First-principles data

orthorhombic ordered SnS1.5Se0.5 (#46), As replacing Se, substituted fraction x = 1/4 / GGA-PBE (remark: doubtful) / net magnetic moment of the simulation cell (spin only) 0.333 Bohr magnetons / highest spin magnetic moment among all atomic sites 0.069 Bohr magnetons
orthorhombic NbMnP (#62), (010) surface plane, t_film = 5.4 Å / GGA-PBE / surface energy per unit area 2.4 J/m^2
TiSnSe2Te2 (Pm) / rev-vdW-DF2 / V/N 27 Å³ per atom
MgMnGe (P4/nmm), (001) surface, 12.9 Å film / GGA-PBE / workfunction 3.0 eV
Li8Na4Hg3Pb (Pm-3m) / AM05 / electronic density of states near the Fermi level (within about 0.4 eV) 0.466 states/eV per atom
hexagonal NiHI (#194), (11-20) surface plane, t_film = 6.6 Å / vdW-DF (remark: doubtful) / electronic density of states near the Fermi level (within about 0.2 eV) 0.442 states/eV per atom
monoclinic ordered GaAs0.8Sb0.2 (#8) / PET-OMAD-S+D3(BJ) (machine-learned potential) / VRH shear modulus G 36.12 GPa / polycrystalline Young's modulus (Hill) 91.51 GPa / Poisson's ratio (Voigt–Reuss–Hill average) 0.267 / empirically estimated Vickers hardness 5.455 GPa / longitudinal wave speed cL in a polycrystal 4.519 km/s / polycrystalline transverse sound velocity 2.549 km/s
rhombohedral CoPd (#166), (10-10) surface plane, t_film = 5.3 Å / GGA-PBE / net spin moment 1.1 μ_B/atom
tetragonal rutile VO2, (100) surface plane, t_film = 9.1 Å / vdW-DF2 (remark: doubtful: it includes the strain energy of another functional's geometry) / surface energy per unit area 0.7 J/m^2
orthorhombic In2Al2P3As (#35) / MACE-MPA-0 (machine-learned potential) / VRH shear modulus G 35.44 GPa / polycrystalline Young's modulus (Hill) 92.65 GPa / Poisson's ratio (Voigt–Reuss–Hill average) 0.307 / empirically estimated Vickers hardness 5.351 GPa / longitudinal wave speed cL in a polycrystal 5.723 km/s / polycrystalline transverse sound velocity 3.018 km/s
orthorhombic Rb4MoSe2S2 (#35) / HSE06@PBE (remark: doubtful: the k-points may have missed a band edge, or a crossing of bands) / calculated band gap 1.4 eV
tetragonal PbZnPF (#129), (100) surface plane, t_film = 5.9 Å / GGA-PBEsol / nearest-neighbor distance averaged over all atoms 2.384 Å / height difference between the highest and lowest nuclei in the film 4.366 Å / smallest interatomic separation 2.291 Å
moissanite-6H (SiC), P replacing Si (site 2 of 3), substituted fraction x = 1/24 / HSE (remark: doubtful) / net magnetic moment of the simulation cell (spin only) 0.500 Bohr magnetons / highest spin magnetic moment among all atomic sites 0.010 Bohr magnetons
orthorhombic ordered Ta0.5Nb0.5P (#44), (100) surface plane, t_film = 8.3 Å / r²SCAN / workfunction 4.7 eV
orthorhombic ordered PtGe0.5Si0.5 (#51), neutral antisite Ge on the Pt sublattice (next to 2 Ge and 4 Si), 32-atom supercell, elemental reference states / GGA-PBEsol / energy of formation 3.6 eV
tetragonal Au3CuIn2 (#99), (110) surface plane, t_film = 5.0 Å / GGA-PBEsol / workfunction 4.6 eV
orthorhombic CoFe (#67), (010) surface plane, t_film = 6.0 Å / revPBE / electronic density of states near the Fermi level (within about 0.2 eV) 0.956 states/eV per atom / spin polarisation near the Fermi level -69.25 % / highest spin magnetic moment among all atomic sites 2.813 Bohr magnetons
hexagonal BN (#187), Al replacing B (site 1 of 2), substituted fraction x = 1/18 / r2SCAN+rVV10 / a-axis length 2.521 Å / lattice parameter c 6.409 Å / ⟨d⟩ from the doped site to its 3 NNs 1.745 Å / change in average atomic volume 0.812 %
rhombohedral NiFe (#166), (10-11) surface plane, t_film = 4.3 Å / r²SCAN / electronic density of states near the Fermi level (within about 0.2 eV) 0.938 states/eV per atom / spin polarisation near the Fermi level -68.50 % / highest spin magnetic moment among all atomic sites 2.971 Bohr magnetons
cubic Zr4H7O (#215), Nb replacing Zr, substituted fraction x = 1/8 / GGA-PBE / electronic density of states near the Fermi level (within about 0.4 eV) 0.348 states/eV per atom
cubic Ag2O (Pn-3m), (111) surface, 5.6 Å film / GGA-PBE / ionization potential (IP) 5.4 eV
tetragonal rutile SnO2, (100) surface plane, t_film = 4.8 Å / HSE06@PBE / calculated lowest direct band-gap energy E_dir 3.356 eV [experiment: SnO2 (P42/mnm): band gap 3.5 eV (n-type electrode)]
Ga2O3, film with its surfaces parallel to the (100) planes, thickness ≈ 12 Å, In substituted for the outermost Ga / GGA-PBEsol / ionization potential (IP) 6.8 eV
monoclinic NbSnSe2S2 (#10) / LAK / electronic density of states near the Fermi level (within about 0.4 eV) 0.348 states/eV per atom
hexagonal Ba2PtAuAs2 (#187), (11-20) surface plane, t_film = 6.6 Å / GGA-PBEsol / electronic density of states near the Fermi level (within about 0.2 eV) 0.731 states/eV per atom
triclinic SiGe3N4O2 (#1) / GGA-PBE / VRH shear modulus G 66.88 GPa / polycrystalline Young's modulus (Hill) 161.1 GPa / maximum phonon frequency at Γ (simulation cell) 952.5 1/cm / ΔH_mix relative to Si2N2O (Cmc21) and Ge2N2O (Cmc21) 2.455 meV/atom / Poisson's ratio (Voigt–Reuss–Hill average) 0.205 / longitudinal wave speed cL in a polycrystal 6.672 km/s
rhombohedral ordered Sn0.5Ge0.25Si0.25 (#160) / r2SCAN+D3(BJ) (remark: doubtful: the gap is so narrow that the bands may be inverted) / hole eff. mass (directional harmonic avg.) 0.043 m₀
Ga2PAs (P3m1), (11-20) surface, 5.9 Å film / PBE0@PBE / electron affinity (EA) 4.0 eV
trigonal ordered InSe0.5S0.5 (#164), isolated sheet, 2 layers thick / DFT-LDA / hole eff. mass (directional harmonic avg.) 1.773 m₀
rhombohedral VCoNiSi3 (#160), neutral antisite Co on the Si sublattice (next to 3 Co and 1 Ni), periodic cell with 24 atoms / GGA-PBEsol / mean outward displacement of first-shell atoms from the defect site 0.036 Å / maximum atomic displacement in the host lattice 0.213 Å
orthorhombic ZnSnP2 (#43) / rev-vdW-DF2 / calculated band gap 0.6 eV [experiment: ZnSnP2 (I-42d): band gap 1.66 eV]
monoclinic ordered Ge1.5Si1.5N4 (#5), neutral vacant Ge site (site 2 of 2), periodic cell with 28 atoms / PBE+D2 / net magnetic moment of the simulation cell (spin only) 4 Bohr magnetons / highest spin magnetic moment among all atomic sites 0.450 Bohr magnetons